DFT results

The reaction O-H* + Ru(dmpd)2 → O-Ru(dmpd)* + Hdmpd (Ru(dmpd)2 = bis(2,4-dimethylpentadienyl)ruthenium) at a full inhibitor layer of acetic acid (bound by AcOH + OH* → C2H3O2* + H2O; 3.4 per nm²) on OH-terminated amorphous SiO₂ (4.1 OH nm⁻²) (1.45 nm² cell) was studied in optB88-vdW//r²SCAN+rVV10 (remark: not checked against measurements; from a constrained structure, not a true saddle; one patch of a glass that a learned potential made; the slab has a lower form), where its transition-state energy (relative to the separated reactants) equals 0.32 eV, its activation barrier (from the adsorbed state) equals 1.34 eV and its shift of the transition-state energy by the inhibitor (inhibited less uninhibited surface, each at its best site) equals 0.59 eV.